ordered BaSn1.5Ge0.5 (#25); r²SCAN; electrons per atom (filled shells, Ge 4s): 1.6; band centre from the Fermi level (filled shells, Ge 4s): -8.25 eV; electrons per atom (filled shells, Ge 4p): 3.2; band centre from the Fermi level (filled shells, Ge 4p): -2.50 eV
La-Au-Al compound La6AuAl2 (#189); r²SCAN; mean Bader basin volume (La): 29.3 Å³; mean Bader basin volume (Au): 33.4 Å³; mean Bader basin volume (Al): 34.6 Å³
silver gold phosphide (AgAuP3) (#12); r²SCAN; distance to the next valence band: 0.66 eV
Cs2K2B10O17 (#15); r2SCAN shifted to the HSE06 gap; onset of direct absorption at 1 per μm: 7.32 eV; calculated onset above band gap: 0.97 eV; onset of direct absorption at 10 per μm: 8.32 eV; direct absorption at 589 nm: 0.00 per μm; efficiency of an ideal solar cell 0.5 μm thick by direct absorption: 0.0 %
Ca-Ag compound Ca2Ag3 (#166); r²SCAN; field gradient Vzz (Ca): 0.71 ×10²¹ V/m²; field gradient's asymmetry (Ca): 0.00; quadrupole coupling size (Ca): 0.699 MHz; highest NQR line (Ca): 0.150 MHz
Nb-Fe-Al compound Nb6FeAl (#200); r²SCAN; field gradient Vzz (Nb): 14.1 ×10²¹ V/m²; field gradient's asymmetry (Nb): 0.32; quadrupole coupling size (Nb): 109 MHz; highest NQR line (Nb): 18.0 MHz; field gradient Vzz (Fe): 0.00 ×10²¹ V/m²; field gradient Vzz (Al): 0.00 ×10²¹ V/m²
Rh2O3(II)-type indium oxide; r²SCAN; mean Bader charge (In): 1.95 e; mean Bader charge (O): -1.30 e
radium americium sulfide (Ra2AmS6) (#137); r2SCAN+rVV10; formation energy: -1.64 eV/atom
rubidium thallium cadmium bromide (Rb2TlCd2Br7) (#139); r2SCAN+rVV10 shifted to the HSE06 gap; onset of direct absorption at 1 per μm: 3.32 eV; calculated onset above band gap: 0.57 eV; onset of direct absorption at 10 per μm: 4.99 eV; direct absorption at 589 nm: 0.00 per μm; efficiency of an ideal solar cell 0.5 μm thick by direct absorption: 1.7 %
yttrium gallium silicide (YGaSi) (#156); r²SCAN; volume: 19.7 Å³/atom
Hf-Fe-Co compound HfFeCo (#74); r²SCAN; permittivity at 633 nm (ε1): -0.42; permittivity at 633 nm (ε2): 30
iron nickel germanide (FeNiGe4) (#140); r²SCAN; largest spin moment within a sphere: 1.93 μB
Sc2ZrGa (P4/mmm); r²SCAN; interband ε2 (3 eV): 11; interband ε2 (5 eV): 6.9
barium indium oxide (Ba7In3O2) (#65); r²SCAN; magnetic moment: 0.05 μB/atom
C9H11ClCu2O10 (#63); r2SCAN+rVV10; formation energy: -0.72 eV/atom
La-Ni-Al compound La2Ni4Al3 (#64); r²SCAN; interband ε2 (3 eV): 15; interband ε2 (5 eV): 8.8